Simulation summary

GGA-PBE predicts that hcp Re [P6_3/mmc] has a lowest optical phonon frequency at Γ (imaginary shown as negative) of 69.84 cm^-1.

r2SCAN meta-GGA gives luzonite Ga3AlAs4 [P-43m] (at 6 GPa) a lowest optical phonon frequency at Γ (imaginary shown as negative) of 72.80 cm^-1 and a mean electronic dielectric constant ε_∞ of 9.969.

PET-OMat-S (machine-learned potential) predicts that AlSb [Pa-3] has a lowest optical phonon frequency at Γ (imaginary shown as negative) of 43.38 cm^-1.

DFT-LDA predicts that Li2Ag4S3 [P-3m1] has a lowest optical phonon frequency at Γ (imaginary shown as negative) of -81.11 cm^-1.

GGA-PBEsol predicts that Ba3SrTe4 [Pm-3m] has a lowest optical phonon frequency at Γ (imaginary shown as negative) of 40.16 cm^-1, a mean electronic dielectric constant ε_∞ of 6.258, a directionally averaged long-wavelength refractive index of 2.502 and a linear birefringence (e-ray index minus o-ray index) of 0.000.

GGA-PBEsol gives ZrO2 [Pnma] a lowest optical phonon frequency at Γ (imaginary shown as negative) of 18.39 cm^-1, a mean electronic dielectric constant ε_∞ of 3.239 and a directionally averaged long-wavelength refractive index of 1.800. As measured, ZrO2 (phase not stated) has an electronic permittivity of 4.8 (refractive index squared) and a refractive index of 2.19 (average index).

GFN1-xTB (tight binding) predicts that GaN (+2% [1-100] uniaxial strain, lateral dimensions fixed) has a lowest optical phonon frequency at Γ (imaginary shown as negative) of 96.92 cm^-1.

PET-OMAD-S (machine-learned potential) predicts that Ta2Mo [P-3m1] has a lowest optical phonon frequency at Γ (imaginary shown as negative) of 124.7 cm^-1.

GGA-PBE gives BaTiO3 [Amm2] a lowest optical phonon frequency at Γ (imaginary shown as negative) of -50.68 cm^-1, a mean electronic dielectric constant ε_∞ of 5.561 and a directionally averaged long-wavelength refractive index of 2.358. When it is measured, the refractive index is 2.395 (orthorhombic, at 589 nm, least principal value). When BaTiO3 (P4mm) is measured, the electronic permittivity is 5.4.

PET-MAD-S 1.6+D3(BJ) (machine-learned potential) predicts that Ga4TeSe3 [P3m1] (-3% equibiaxial strain in (0001), other strain components zero) has a lowest optical phonon frequency at Γ (imaginary shown as negative) of 20.37 cm^-1.

r2SCAN meta-GGA predicts that SiGe [R3m] (+1% biaxial strain parallel to (0001)) has a lowest optical phonon frequency at Γ (imaginary shown as negative) of 99.02 cm^-1.

PET-MAD-S 1.6 (machine-learned potential) predicts that Rb2CaH4 [I4/mmm] (-3% biaxial strain parallel to (110)) has a lowest optical phonon frequency at Γ (imaginary shown as negative) of 59.97 cm^-1.